Computed values

| Formula | Symmetry | System | Functional | Remark | Concentration of defects at which the phonon thermal conductivity at room temperature falls by 10% [per cm³] | Concentration of defects at which the phonon thermal conductivity at room temperature falls by 50% [per cm³] |
|---|---|---|---|---|---|---|
| 3C-SiC | F-43m | Fe on Si's site, neutral | r2SCAN + T-matrix and Boltzmann transport | this method missed its lab check; may not be converged in the phonon mesh | 7.2e+18 | 1.7e+20 |